* SiF₄/a-Si₃N₄ (4.3 NH₂ nm⁻², 4.3 NH nm⁻²), molecularly adsorbed at 0.86 per nm²: ωB97M-V//r²SCAN+rVV10 (remark: not checked against measurements; one small patch, and a learned potential made the glass; the surface is metastable, as it has a lower form; at best metastable, as a reacted form is lower in r2SCAN+rVV10) adsorption energy (negative if bound) -0.93 eV
* the reaction cyclo[C(C(CH3)2)CHCHC(CH3)CHCH]* → cyclo[C(C(CH2)(CH3))CHCHC(CH3)CHCH]* + H* on Ru(10-11): harmonic transition-state theory on RPBE//rev-vdW-DF2 log10 of the forward rate coefficient in s⁻¹ at 200 °C 9.8, log10 of the forward rate coefficient in s⁻¹ at 300 °C 10.4, log10 of the forward rate coefficient in s⁻¹ at 400 °C 10.7, log10 k_b (s⁻¹ per site, unit coverages) at 300 °C 5.4
* Ca2Ni12As7 (P-6), r2SCAN structure: PBEsol + Boltzmann transport with a constant mean free path (remark: the same calculation in r2SCAN missed its lab check; the mean Hall coefficient's sign depends on the scattering that is assumed; so anisotropic that a polycrystal's value can lie far from the mean) initial slope dρ_H/dB of the ordinary Hall resistivity for B ∥ a at 295 K (negative if electron-like) 0.214 ×10⁻¹⁰ m³/C, initial slope dρ_H/dB of the ordinary Hall resistivity at 295 K for B ∥ c (negative if electron-like) -1.73 ×10⁻¹⁰ m³/C, directional mean of the ordinary Hall coefficient for ω_cτ ≪ 1 at 295 K (R_H < 0 for electrons) -0.435 ×10⁻¹⁰ m³/C
* amorphous In-Ga-Zn-O (In:Ga:Zn = 1:3:6), O atom (bonded to 1 Ga and 2 Zn; 2.84 Å from the defect) at interstitial H (charge -1; as H on metal; nearest metals Zn at 1.6 Å, Ga at 2.4 Å, Zn at 2.8 Å, Zn at 2.9 Å and Zn at 3.0 Å): HSE06 on r²SCAN geometries (remark: such values missed their lab check; a learned potential made the glass; usually not the lowest form at this charge) C_Q(¹⁷O) 4.90 MHz